Simulation summary

Task: estimate the GGA-PBEsol result for a (11-20) slab of scandium hafnium silicide ScHfSi (space group P63/mmc) (t_film = 4.7 Å).
Answer: surface energy γ 1.40 J m⁻²

Q: What does MACE-MPA-0 (machine-learned potential) give for a (001) slab of indium aluminum oxide InAlO3 (space group C2/m) (t_film = 17.6 Å)?
A: The surface energy γ is 1.38 J m⁻².

Task: estimate the LDA result for a (100) slab of titanium palladium aluminum arsenide TiPdAlAs (space group Pmn21) (t_film = 9.0 Å) (remark: doubtful: it includes the strain energy of another functional's geometry).
Answer: surface energy γ 1.53 J m⁻²

Task: estimate the r²SCAN result for a (010) slab of ordered AlP0.6As0.4 (space group Imm2) (t_film = 9.8 Å).
Answer: surface energy γ 0.88 J m⁻²

Task: estimate the GGA-PBEsol result for a (010) slab of As1 Mo1 P1 (space group Cmc21) (t_film = 17.3 Å) (remark: doubtful: it includes the strain energy of another functional's geometry).
Answer: surface energy γ 1.25 J m⁻²

Q: What does GGA-PBE give for the (11-20) surface of KSbO3 (space group R-3) (5.5 Å film)?
A: The surface energy γ is 0.52 J m⁻².

Q: What does PET-OMAD-S (machine-learned potential) give for a (010) slab of Ca1 Cd1 O8 S2 (space group Amm2) (t_film = 10.4 Å)?
A: The surface energy γ is 0.24 J m⁻².

Q: What does GGA-PBE give for a (11-20) slab of cobalt germanide Co3Ge2 (space group P-6m2) (t_film = 3.9 Å) (remark: doubtful: it includes the strain energy of another functional's geometry)?
A: The surface energy γ is 1.28 J m⁻².

Task: estimate the r2SCAN+D3(BJ) result for a (110) slab of cubic BAs (t_film = 10.2 Å) (remark: doubtful: it includes the strain energy of another functional's geometry).
Answer: surface energy γ 1.81 J m⁻²

Q: What does GGA-PBE give for a (110) slab of Ta2NbRu3 intermetallic (space group P4/mmm) (t_film = 4.3 Å)?
A: The surface energy γ is 2.28 J m⁻².

Task: estimate the PBEsol+D3(BJ) result for a (11-20) slab of CuPt-ordered GaP0.5As0.5 (t_film = 5.9 Å) (remark: doubtful: it includes the strain energy of another functional's geometry).
Answer: surface energy γ 1.12 J m⁻²

Task: estimate the GGA-PBE result for the (11-20) surface of CaCd2P2 (space group P-3m1) (8.5 Å film) (remark: doubtful: it includes the strain energy of another functional's geometry).
Answer: surface energy γ 0.71 J m⁻²

Task: estimate the GGA-PBE result for the (11-20) surface of HfNbCN (space group R3m) (4.8 Å film).
Answer: surface energy γ 2.94 J m⁻²

Task: estimate the GGA-PBE result for the (10-10) surface of Hf3As2S3 (space group P-62m) (12.3 Å film) (remark: doubtful: it includes the strain energy of another functional's geometry).
Answer: surface energy γ 1.35 J m⁻²

Q: What does PET-MAD-S 1.6 (machine-learned potential) give for a (0001) slab of hexagonal Na3P (t_film = 8.8 Å)?
A: The surface energy γ is 0.38 J m⁻².

Task: estimate the r²SCAN result for a (001) slab of alpha-cristobalite SiO2 (space group P41212) (t_film = 8.9 Å).
Answer: surface energy γ 2.22 J m⁻²
In experiments on SiO2 (amorphous), the mean surface energy is 0.259 J/m² (296 K, surface in air, HF solution calorimetry).

Task: estimate the LDA result for a (11-20) slab of As1 Ga1 P1 Tl1 (space group P3m1) (t_film = 6.1 Å) (remark: doubtful: it includes the strain energy of another functional's geometry).
Answer: surface energy γ 0.57 J m⁻²

Q: What does GGA-PBEsol give for a (110) slab of chalcopyrite AgGaSe2 (t_film = 6.3 Å)?
A: The surface energy γ is 0.33 J m⁻².

Task: estimate the MACE-MPA-0 (machine-learned potential) result for a (100) slab of Mg2Hg intermetallic (space group Pnma) (t_film = 9.2 Å).
Answer: surface energy γ 0.60 J m⁻²

Task: estimate the PET-OMat-S (machine-learned potential) result for a (100) slab of ordered Na0.5Li0.5C (space group Imm2) (t_film = 4.1 Å).
Answer: surface energy γ 0.26 J m⁻²

Q: What does MACE-MPA-0 (machine-learned potential) give for a (111) slab of β-MgPd3 (t_film = 6.8 Å)?
A: The surface energy γ is 1.22 J m⁻².

Q: What does GGA-PBE give for the (10-10) surface of NiAl (space group R-3m) (5.5 Å film) (remark: doubtful: it includes the strain energy of another functional's geometry)?
A: The surface energy γ is 1.82 J m⁻².

Q: What does r²SCAN give for a (100) slab of Li2Sn5 intermetallic (space group P4/mbm) (t_film = 15.2 Å) (remark: doubtful: it includes the strain energy of another functional's geometry)?
A: The surface energy γ is 0.47 J m⁻².

Task: estimate the LDA result for the (111) surface of fcc Ir (space group Fm-3m) (8.9 Å film) (remark: doubtful: it includes the strain energy of another functional's geometry).
Answer: surface energy γ 2.78 J m⁻²

Q: What does r²SCAN give for a (100) slab of titanium niobium oxide TiNbO4 (space group Cmmm) (t_film = 6.7 Å) (remark: doubtful: it includes the strain energy of another functional's geometry)?
A: The surface energy γ is 0.72 J m⁻².

Task: estimate the EAM (force field) result for the (11-20) surface of Co2PdNi (space group R-3m) (6.4 Å film).
Answer: surface energy γ 1.93 J m⁻²

Task: estimate the MACE-MPA-0 (machine-learned potential) result for a (10-10) slab of manganese platinum telluride MnPtTe2 (space group P-3m1) (t_film = 14.8 Å).
Answer: surface energy γ 0.22 J m⁻²

Q: What does PET-OMat-S (machine-learned potential) give for a (100) slab of As1 Si1 Ta1 (space group P4/nmm) (t_film = 7.0 Å)?
A: The surface energy γ is 1.93 J m⁻².

Task: estimate the GGA-PBE result for a (010) slab of ordered NiSi0.5Ge0.5 (space group Pmc21) (t_film = 5.6 Å) (remark: doubtful: it includes the strain energy of another functional's geometry).
Answer: surface energy γ 2.06 J m⁻²

Q: What does MS2 give for a (110) slab of B3 MgO (t_film = 16.3 Å) (remark: doubtful: it includes the strain energy of another functional's geometry)?
A: The surface energy γ is 1.49 J m⁻².
Experimentally, MgO (Fm-3m) has a mean surface energy of 1 J/m² (298 K).

Task: estimate the LDA result for a (100) slab of Ni3Sn intermetallic (space group Pmmn) (t_film = 8.4 Å) (remark: doubtful: it includes the strain energy of another functional's geometry).
Answer: surface energy γ 1.89 J m⁻²

Q: What does PW91 give for a (11-20) slab of Pd1 Si1 Ti4 (space group P-6m2) (t_film = 4.5 Å)?
A: The surface energy γ is 1.90 J m⁻².